Simulation summary

HSE06 on r2SCAN geometries run on amorphous InGaZnO4 (cooled at 3 K/ps), Zn atom (bonded to 3 O; to 4 O without the defect; 1.76 Å from the defect) at an O vacancy (charge 0; the missing O was bonded to 2 In, 1 Ga and 1 Zn; nearest metals Ga at 1.5 Å, Zn at 1.8 Å, In at 2.0 Å, In at 2.5 Å and Zn at 3.3 Å) (remark: such values missed their lab check; a learned potential made the glass) finished: QCC C_Q for Zn-67 = 21.1 MHz